Calculated properties

Compound & Space group & Theory & Density of states within about 0.2 eV of the Fermi level [states/eV per atom] \\
\hline
NbRh2Co & Ama2 & HSE06 & 0.495 \\